Compound	System	Functional	Remark	Result
dissociative (e,2e) reaction of gas-phase MoOCl(OH) leading to neutral MoCl(OH) and the O⁺ ion	-	PBE0-D3(BJ)//ωB97X-D3(BJ)	not checked against measurements	thermochemical threshold energy at 0 K 20.31 eV
initially clean monoclinic HfO2(-111) with 1.5 O per nm² each replaced by 2 F	1.31 nm² cell	RPBE//r²SCAN+rVV10	-	shift of the vacuum level from the unmodified surface (against the potential deep in the slab) 0.12 eV